Simulation summary

Within HSE06, tin incorporated on the germanium sublattice in zincblende Si0.5Ge0.5 (F-43m) (ordered phase of the alloy, minimum-energy defect configuration at each q) (remark: the same atoms are lower as another defect; not checked against measurements) is found to have a diagonal component of the isotropic elastic dipole tensor, P_11 = P_22 = P_33 (charge state 0, positive for lattice expansion) of 5.6 eV.